With HSE03, we obtain for AlB2P2As [Imm2, orthorhombic] a theoretical direct band gap of 0.829 eV.